Calculated properties

Q: What does PET-OMat-S (machine-learned potential) give for NiAs-type CrSb (#194) ((10-10) in-plane biaxial strain of +3.6%)?
A: The E_strain is 19.46 meV atom⁻¹ and the mean in-plane stress (negative in compression) is 4.122 GPa.

Q: What does PBE0 give for Si₃C₅ (#215)?
A: The calculated E_g^dir is 3.014 eV.